According to r²SCAN+rVV10, the etch step PF3(g) → F (on 2 Mg) + PF2 (on 2 Mg and 1 O) (PF3 breaking its P-F bond) on uncovered MgO (100) crystal face (1.41 nm² cell) (remark: the saddle covers only a later part of the step; the saddle may be that of another motion; charges from the smooth valence density) has a Bader charge of the reacting Mg atom at the transition state of 1.69 e, a Bader charge of the reacting O atom at the transition state of -1.61 e, a Bader charge of the reacting P atom at the transition state of 2.32 e and a Bader charge of the reacting F atom at the transition state of -0.90 e.